The (100) surface of Sc5BiSe4 (space group Immm) (7.8 Å film) was studied in DFT-r2SCAN, where its mean nearest-neighbour distance equals 2.670 Å, its film thickness (nucleus to nucleus) equals 6.953 Å and its separation of the closest pair of atoms equals 2.564 Å.

Within DFT-PBEsol, a (11-20)-oriented Mn2Fe5Co surface (space group P-6m2, #187) (t_film = 3.7 Å) (remark: doubtful: the cells may differ in a second way, such as a distortion that only some of them made, so their differences needn't come from the stated change) is found to have a mean nearest-neighbour distance of 2.341 Å, a film thickness (nucleus to nucleus) of 2.904 Å and a separation of the closest pair of atoms of 2.315 Å.

a (001)-oriented inverse perovskite Ba3SiO surface (t_film = 7.4 Å) was studied in DFT-HSE06, where its mean nearest-neighbour distance equals 2.714 Å, its film thickness (nucleus to nucleus) equals 6.405 Å and its separation of the closest pair of atoms equals 2.452 Å.

A (111)-oriented slab of Ag3ZnIn8 (thickness of about 11 Å, with substitution of the outermost In by Al) was studied in DFT-PBEsol, where its mean nearest-neighbour distance equals 2.762 Å, its vertical height h between the lowest and highest atoms equals 8.498 Å and its nearest-neighbor distance between a substituted site and the rest of the film equals 2.682 Å.